Computed values

## tetragonal MgGa2SnN4 in I-42m, tetragonal, substitutional Nb impurity at the Sn site, substituted fraction x = 1/4
r2SCAN results
remark: doubtful
net spin moment of the cell: 0.187 μB
largest spin moment on one atom: 0.129 μB

## triclinic TaNb5As2P4 in P1, triclinic, neutral P monovacancy (site 3 of 4), relative to the pure elements, supercell of 48 atoms
MACE-MPA-0+D3(BJ) (machine-learned potential) results
formation energy: 3.98 eV

## orthorhombic Y2ZrCo2 in Immm, orthorhombic
HSE06 results
remark: doubtful: it includes the strain energy of another functional's geometry
formation energy: 0.07 eV per atom

## trigonal Zr6AlTe2 in P31m, trigonal, substitutional Br impurity at the Te site, substituted fraction x = 1/6
MACE-MPA-0 (machine-learned potential) results
substitution energy: 1.56 eV

## Cs2OsCl5Br in I4mm, (100) surface, 7.3 Å film
HSE12s results
electron affinity: 4.60 eV

## Cd4HgSSe4 in Imm2
PBEsol results
volume: 27.5 Å³ per atom

## trigonal Ta2WN3 in P3, trigonal, neutral N monovacancy, relative to the pure elements, supercell of 36 atoms
HSE06 results
remark: doubtful: it includes the strain energy of another functional's geometry
formation energy: 1.24 eV

## monoclinic CoAu5InSn in Pm, monoclinic
HISS results
remark: doubtful: it includes the strain energy of another functional's geometry
energy of mixing from CoAu5In2 and CoAu5Sn2 in the Pm structure: -26.80 meV/atom

## tetragonal MgInGaTe4 in I-4, tetragonal, neutral Ga-on-In antisite, supercell size: 35 atoms
B1WC results
calculated widest gap near the Fermi level: 2.197 eV
calculated gap between filled and empty levels: 2.197 eV

## monoclinic Pt5Ge(1 1 0) in C2/m, monoclinic, 8.9-Å-thick slab
r2SCAN results
surface energy: 1.53 J/m²

## tetragonal Sr2BiF2(1 0 1) in I4/mmm, tetragonal, 11.6-Å-thick slab
PBEsol results
surface energy: 0.62 J/m²

## monoclinic La3GaO in C2/m, monoclinic, neutral La monovacancy (15-fold site), supercell size: 30 atoms
r2SCAN results
largest shift of a host atom: 0.299 Å